Simulation summary

At the r2SCAN level, Ba8Sr8Ca7GdBiMo7O48 [P1, #1] (remark: the magnetic order is undecided) shows a maximum local magnetic moment of 6.83 μ_B, a saturation magnetization of 0.07 T and a min(E_non-FM) − E_FM of 0.0 meV per magnetic atom.
According to r2SCAN, Co2Pd2Pt [Cmcm, #63] has a heat of formation of -0.05 eV/atom.
At the r2SCAN level, BaCu2GeSe4 [P3121, #152] shows a calculated density of 5.41 g cm⁻³, a decomposition energy ΔE_d (compound minus competing phases) of 6 meV/atom and a cohesive energy E_c of 3.83 eV/atom. Experiment gives BaCu2GeSe4 (trigonal, P31) a density of 5.462 g/cm³ (single crystal, from X-ray cell).
According to r2SCAN, the (010) surface of HgMoO4 [C2/c] has a specific surface energy of 0.36 J/m².
According to r2SCAN, a (111)-oriented surface of PdIr2O6 [P42/mnm, #136] has a specific surface energy of 1.60 J/m².
According to r2SCAN, Cu2CdO4 [I41/a, #88] has a bulk elastic modulus of 149 GPa.
According to r2SCAN, a (20-1)-oriented surface of Ag5Hf2F13 [C2/m, #12] (slab: large) has a r2SCAN-calculated adsorption energy E_ads for CO of -1.03 eV.
At the r2SCAN level, a neutral V_{Nb} center in CaYMnNbO6 [Pc, #7] (under niobium-rich conditions) shows a formation energy E_f of 6.04 eV.